First-principles data

[binary-encounter-Bethe (BEB) theory on G0W0 levels//ωB97X-D3(BJ)] gaseous Bi(vinyl)3, name: trivinylbismuth (remark: not checked against measurements): electron-impact ionisation rate coefficient for Maxwellian electrons at kT = 2 eV = 9.4e-16 m³/s, electron-impact ionisation rate coefficient for Maxwellian electrons at kT = 3 eV = 6.5e-15 m³/s, electron-impact ionisation rate coefficient for Maxwellian electrons at kT = 5 eV = 3.7e-14 m³/s, electron-impact ionisation rate coefficient for Maxwellian electrons at kT = 10 eV = 1.7e-13 m³/s
[binary-encounter-Bethe (BEB) theory on Hartree-Fock orbitals with an ωB97M-V threshold] gaseous TeO2Br2, name: dibromodioxotellurium (remark: not checked against measurements): electron-impact ionisation rate coefficient for Maxwellian electrons at kT = 2 eV = 1.4e-16 m³/s
[binary-encounter-Bethe (BEB) theory on Hartree-Fock orbitals with an ωB97M-V threshold] gaseous SeMePh, name: methyl(phenyl)selenium (remark: not checked against measurements): electron-impact ionisation rate coefficient for Maxwellian electrons at kT = 2 eV = 1e-15 m³/s, electron-impact ionisation rate coefficient for Maxwellian electrons at kT = 3 eV = 6.2e-15 m³/s, electron-impact ionisation rate coefficient for Maxwellian electrons at kT = 5 eV = 3.3e-14 m³/s, electron-impact ionisation rate coefficient for Maxwellian electrons at kT = 10 eV = 1.5e-13 m³/s
[binary-encounter-Bethe (BEB) theory on G0W0 levels//ωB97X-D3(BJ)] gaseous Os(OH)3, name: trihydroxoosmium (remark: not checked against measurements): electron-impact ionisation rate coefficient for Maxwellian electrons at kT = 2 eV = 7.2e-16 m³/s, electron-impact ionisation rate coefficient for Maxwellian electrons at kT = 3 eV = 4.2e-15 m³/s, electron-impact ionisation rate coefficient for Maxwellian electrons at kT = 5 eV = 2.2e-14 m³/s, electron-impact ionisation rate coefficient for Maxwellian electrons at kT = 10 eV = 9.7e-14 m³/s
[binary-encounter-Bethe (BEB) theory on G0W0 levels//ωB97X-D3(BJ)] gaseous BF(OH)2, name: fluorodihydroxyborane (remark: not checked against measurements): electron-impact ionisation rate coefficient for Maxwellian electrons at kT = 2 eV = 2.9e-17 m³/s, electron-impact ionisation rate coefficient for Maxwellian electrons at kT = 3 eV = 4.1e-16 m³/s, electron-impact ionisation rate coefficient for Maxwellian electrons at kT = 5 eV = 4.1e-15 m³/s, electron-impact ionisation rate coefficient for Maxwellian electrons at kT = 10 eV = 3e-14 m³/s
[binary-encounter-Bethe (BEB) theory on G0W0 levels//ωB97X-D3(BJ)] gaseous Al(NEtMe)3, name: tris(ethylmethylamido)aluminium (remark: not checked against measurements): electron-impact ionisation rate coefficient for Maxwellian electrons at kT = 2 eV = 1.3e-15 m³/s, electron-impact ionisation rate coefficient for Maxwellian electrons at kT = 3 eV = 9e-15 m³/s, electron-impact ionisation rate coefficient for Maxwellian electrons at kT = 5 eV = 5.4e-14 m³/s, electron-impact ionisation rate coefficient for Maxwellian electrons at kT = 10 eV = 2.7e-13 m³/s
[binary-encounter-Bethe (BEB) theory on Hartree-Fock orbitals with an ωB97M-V threshold] gaseous Se(NEt2)(OH), name: (diethylamido)(hydroxo)selenium (remark: not checked against measurements): electron-impact ionisation rate coefficient for Maxwellian electrons at kT = 2 eV = 5.6e-16 m³/s, electron-impact ionisation rate coefficient for Maxwellian electrons at kT = 3 eV = 3.9e-15 m³/s, electron-impact ionisation rate coefficient for Maxwellian electrons at kT = 5 eV = 2.4e-14 m³/s, electron-impact ionisation rate coefficient for Maxwellian electrons at kT = 10 eV = 1.2e-13 m³/s
[binary-encounter-Bethe (BEB) theory on Hartree-Fock orbitals with an ωB97M-V threshold] gaseous CoCp(vtms), name: (cyclopentadienyl)(vinyltrimethylsilane)cobalt (remark: not checked against measurements): electron-impact ionisation rate coefficient for Maxwellian electrons at kT = 2 eV = 1.1e-15 m³/s, electron-impact ionisation rate coefficient for Maxwellian electrons at kT = 3 eV = 7e-15 m³/s, electron-impact ionisation rate coefficient for Maxwellian electrons at kT = 5 eV = 4.1e-14 m³/s, electron-impact ionisation rate coefficient for Maxwellian electrons at kT = 10 eV = 2e-13 m³/s